Computed values

Compound, Symmetry, Case, Theory, Remark, Result
M′-type TaSmO4, -, "titanium substitutional on tantalum, sublattice concentration 1/4", PBEsol, -, cell parameter a 5.137 angstrom; lattice parameter b 5.476 angstrom; c lattice constant 5.334 angstrom; avg. dopant–NN distance (6 neighbors) 2.006 angstrom; per-atom volume change ΔV/V_0 -2.036 %
IrPTe, No. 29, -, PBEsol, -, conduction-band effective mass 0.55 m_0
MoYO3, No. 62, -, PBEsol, not the ground state; doubtful, atomic volume 11.5 A^3/atom
Au4AgIn3Bi2, P3m1, "Sn substituting for Bi (11-fold site), 1 in 6", r2SCAN, -, ΔE_sub -0.16 eV